When Ag at the Σ9 (221)[1-10] symmetric tilt grain boundary in bcc Mo (one solute atom per 0.89 nm²) is calculated with r2SCAN meta-GGA (remark: this method missed its lab check), the min E_seg vs. substitutional solute in bulk Mo (E_seg < 0: segregation favored) is -1.13 eV.